{"formula": "Rh2Pb2O5", "sg": "P4/mmm", "xc": "PBEsol", "average volume per atom [Å³ per atom]": 13.5}